We ran HSE06 ΔSCF on r2SCAN+rVV10 geometries on a surface Si atom (bonded to 4 N; 0.6 Å below the adsorbate-free surface's top heavy atom) beside intact adsorbed aniline on clean (10-10) surface of β-Si3N4 (coverage = 0.76/nm2) (remark: its lab check passed, but had no case like this; at best metastable, as a reacted form is lower; a bond of the surface opens) and found that its EB(Si 2p3/2) (adsorbate-free surface E_vac = 0, calibrated to one experimental line) is 108.54 eV and its ΔEB(Si 2p3/2) relative to the substrate line is 1.11 eV.
When one impact of a neutral 25 eV Ar atom on bare anatase TiO2(101) (perpendicular incidence, aimed 0.1 Å off the highest Ti atom, path 1.58 Å from O (at the top) and 0.10 Å from Ti (0.9 Å below the top), substrate at 0 K) is calculated with RPBE on r2SCAN geometries (remark: not checked against measurements; one trajectory, not a mean), the reaction energy for initial slab + free projectile → relaxed slab + outgoing species at rest is 2.10 eV.
When Be replacing Si paired with P replacing Si in 4H-carborundum in P63mc (most stable geometry for each charge state) is calculated with DD-r2SCAN (remark: not checked against measurements), the algebraically smallest eigenvalue of Pij, the elastic dipole tensor, in the 0 charge state (positive if the crystal expands) is -5.7 eV, the intermediate eigenvalue of the elastic dipole tensor in charge state 0 (positive for lattice expansion) is -3.6 eV and the largest principal value of the elastic dipole tensor in charge state 0 (positive for lattice expansion) is -2.7 eV.
When the Si-Si bond oxidation of SiF3-SiF3 (silicon cluster model) by HO2⁻ in aqueous solution (3 additional explicit water molecules, 1 M etchant, stepwise oxidation) is calculated with ωB97M-V/SMD//B3LYP-D4 (remark: this method missed its lab check), the relative Gibbs energy of the pre-reactive complex (25 °C, separated reactants as zero) is 14.8 kJ mol⁻¹, the G_rel of the 1st TS (forming Si–O bond, 25 °C, zero at separated reactants) is 16.5 kJ mol⁻¹, the Gibbs free energy of the first intermediate (adduct) relative to the separated reactants at 25 °C is -107.0 kJ mol⁻¹, the ΔG(separated reactants → transition state 2) for forming the Si–O bond at 25 °C is -97.4 kJ mol⁻¹, the Gibbs energy ΔG of the 2nd intermediate (addition complex) relative to the infinitely separated reactants at 25 °C is -106.4 kJ mol⁻¹ and the Gibbs energy of the third transition state relative to the separated reactants (Si-O forms, Si-Si breaks, O-O breaks and 3 H transfers, 25 °C) is -74.6 kJ/mol.
We ran r2SCAN on an O atom (bonded to 3 In and 1 Zn; 3.21 Å from the defect) at interstitial H (charge +1; as a hydroxyl; nearest metals Zn at 2.5 Å, In at 2.6 Å, In at 2.6 Å, In at 3.0 Å and Zn at 3.2 Å) in a-In-Zn-O (cation ratio In:Zn = 5:1) (remark: not checked against measurements; a learned potential made the glass; without the cell's charged background, about 0.2 eV higher per unit of positive charge; with the core hole its sign may differ) and found that its initial-state contribution to the O 1s binding energy shift from the average over O atoms in the defect-free film is 0.10 eV and its initial-state O 1s core-level shift (CLS) from the same atom's binding energy in the pristine structure is 0.07 eV.
When an In atom (bonded to 6 O; 2.05 Å from the defect) at an O vacancy (charge +2; the missing O was bonded to 3 In; nearest metals In at 2.1 Å, In at 2.2 Å, In at 2.4 Å, In at 2.8 Å and In at 3.3 Å) in glassy In2O3 is calculated with r2SCAN (remark: such values missed their lab check, which had only other elements; a learned potential made the glass), the nuclear quadrupole interaction constant C_Q(¹¹⁵In) is -169 MHz and the asymmetry parameter of the nuclear quadrupole interaction is 0.43.
When O-deficient orthorhombic Pca2_1 Hf0.5Zr0.5O2 with uncompensated vacancies on 1.56% of the O sites (Hf16Zr16O63 SQS (one configuration), (111) film strained biaxially by -2%, collective polarization reversal with role reversal of polar and spacer layers) is calculated with r2SCAN (remark: not checked against measurements), the activation barrier for ferroelectric switching is 43.6 meV per formula unit, the energy of the switched state relative to the initial state, with the dopant sites unchanged is 9.9 meV per formula unit and the Ps = ΔP/2 along the c axis is 55.7 μC/cm².
When Ti on Ga's site next to interstitial O in β-Ga2O3 in C2/m (charge +1, on the Ga site with 6 O at 1.94 to 2.07 Å and the O site with 3 Ga at 1.84 to 1.94 Å, atom: Ti with 7 O at 1.90 to 2.14 Å, part of the defect) is calculated with r2SCAN, the ground-state q_Bader(Ti) is 2.32 e.
We ran r2SCAN-D4//ωB97X-D3(BJ) on the gas-phase dissociative ionization e⁻ + Mo(C2Me2)(CO)5 → Mo(C2Me2)(CO)4 + CO⁺ + 2 e⁻ (C2Me2: 2-butyne) (remark: not checked against measurements) and found that its thermodynamic threshold energy at 0 K is 14.92 eV.
When oxygen interstitial near the heterointerface of an amorphous HfO2 film on amorphous In2O3 (2.4 Å inside amorphous HfO2 from interface 1, 1×Hf + 2×O bonding in charge state +2, 2×Hf + 2×In in charge state -2) is calculated with TASK (remark: one site in one model; shallow levels aren't counted; the defect moves or rebonds away from this site), the stable charge state at the a-In2O3 VBM is 1 e and the stable charge state with the Fermi level at the conduction band minimum of a-In2O3 is -2 e.
We ran PBE0-D3(BJ)/SMD//B3LYP-D4 on the Si-H bond of Si(SiH3)F2-H, a cluster model of Si, cleaved in water by OH⁻ with N(CH3)4⁺ (microsolvated by 3 additional H2O, c(preassociated etchant) = 1 mol/L, associative path) (remark: this method missed its lab check; another path, with a much lower barrier, may be taken instead) and found that its Gibbs free energy barrier at 25 °C (largest rise from the reactants or any preceding minimum) is 56.0 kJ mol⁻¹ and its log10 k (Eyring, per bond, k in s⁻¹, 25 °C, 1 M preassociated etchant) is 3.0.
We ran HSE06 on Y replacing Al paired with an O vacancy defect in alpha-aluminium oxide (net spin moment: 0 μB for charge +2, 1 μB for charge +1, metastable defect configuration for charge +1) (remark: such energies were too low in their lab check) and found that its Eem for electron capture at q = +2 (vertical, if radiative) is 2.90 eV, its E_abs for electron photoemission to the conduction band from q = +1 (vertical) is 5.82 eV, its vertical transition energy for radiative hole capture, initial charge state +1 is 2.30 eV and its Franck-Condon photoionization energy for hole release from charge +2 is 5.21 eV.
We ran rev-vdW-DF2 on a vertically stacked bilayer of HfSSe over ZrS2 (HfSSe ordered Se-Hf-S from below) at the midway point between AbC AbC and AbC BcA stacking (site letters run upward, cations lowercase and anions uppercase, layers constrained to equal in-plane lattice constants) (remark: not checked against measurements) and found that its potential step (top vacuum minus bottom vacuum) is 66.9 mV.
When a surface Si atom (bonded to 4 O, and to C of the adsorbate; 1.4 Å below the adsorbate-free surface's top heavy atom) beside intact adsorbed HfCp2Me2 on dehydrated amorphous SiO2 with strained, exposed Si sites and 1.4 free OH/nm² (coverage = 0.69/nm2) is calculated with r2SCAN+rVV10 (remark: one small patch, and a learned potential made the glass; the surface is metastable, as it has a lower form; partly dissociated, with a bond stretched by over 18%; at best metastable, as a reacted form is lower), the d_min(Si–O) is 1.70 Å, the largest bonded Si–O distance is 1.79 Å and the r(Si_surf–C_ads) is 1.93 Å.
We ran r2SCAN+rVV10//rev-vdW-DF2 on cyclo[C(CHCH)CHCHCHCH]* ⟶ cyclo[C(CHC)CHCHCHCH]* + H* on Ni2Al3(10-11) with Al termination (remark: not checked against measurements) and found that its ΔE_rxn (species adsorbed separately) is -0.25 eV.
When the elementary step Pt(C2H4)F5* + * → PtF5* + C2H4* on Pt(111) is calculated with rev-vdW-DF2 (remark: this method puts whole depositions too far uphill), the ΔE_rxn (species adsorbed separately) is -0.43 eV.